| crystal | symmetry | method | remark | formation energy referenced to the P-3m1 phases of Ba$_{2}$NiF$_{6}$ and Sr$_{2}$NiF$_{6}$ [meV/atom] |
|---|---|---|---|---|
| Ba1 F6 Ni1 Sr1 | No. 156 | PET-OMat-S (machine-learned potential) | doubtful: the cell and its end members may not have kept one structure | 14.01 |